GGA-PBE run on orthorhombic Ta5CrC6 [Cmmm, #65] finished: E_form = -0.53 eV atom⁻¹
GGA-PBEsol run on orthorhombic Ti3Nb2VN6 [Amm2, #38], biaxially strained by +3% in the (001) plane finished: electronic DOS in a window of about ±0.4 eV centered on the Fermi energy = 0.480 states/eV per atom
r²SCAN run on rhombohedral TaV2MoS6 [R3, #146] (remark: doubtful: it includes the strain energy of another functional's geometry) finished: E_form = -1.08 eV atom⁻¹
GGA-PBEsol run on tetragonal Cu5Cl4Br [I4/mmm, #139] finished: mass per unit volume = 5.513 g/cm³, average nearest-neighbor distance = 2.448 Å, lattice parameter a = 3.608 Å, c = 24.96 Å, average distance from the Cu site to its 6 nearest neighbors = 2.533 Å